Within r2SCAN-D4//ωB97X-D3(BJ), the gas-phase dissociative electron attachment e⁻ + ZnCl(StBu) → ZnCl + StBu⁻ (remark: not checked against measurements) is found to have a thermochemical threshold energy at 0 K of 1.38 eV.
Within ωB97M-V//ωB97X-D3(BJ), anion dissociation (GeH$_2$FCl⁻ → GeH$_2$F + Cl⁻, gas phase) (remark: not checked against measurements) is found to have a dissociation energy at 0 K of 1.24 eV.